DFT results

Task: estimate the HSE06 on r2SCAN geometries result for an O atom (bonded to 3 Ga; 2.51 Å from the defect) at an O vacancy holding two H (charge 0; as two H on metals; the missing O was bonded to 1 In, 1 Ga and 1 Zn; nearest metals Zn at 2.1 Å, Ga at 2.2 Å, In at 2.6 Å, Ga at 2.8 Å and Zn at 3.1 Å) in amorphous mixed oxide of indium, gallium and zinc in the atomic proportions 1:4:1 (remark: such values missed their lab check; a learned potential made the glass).
Answer: C_Q(¹⁷O) 4.57 MHz

Q: What does r2SCAN give for an O atom (bonded to 1 In, 1 Ga and 1 Zn; 2.85 Å from the defect) at an O vacancy holding two H (charge +2; as one H on metal and a hydroxyl; the missing O was bonded to 2 In and 1 Ga; nearest metals Ga at 1.8 Å, In at 2.1 Å, In at 2.5 Å, Ga at 2.9 Å and Zn at 3.1 Å) in amorphous mixed oxide of indium, gallium and zinc in the atomic proportions 2:3:1 (remark: such values missed their lab check; a learned potential made the glass)?
A: The C_Q(¹⁷O) is 6.01 MHz and the ηQ is 0.58.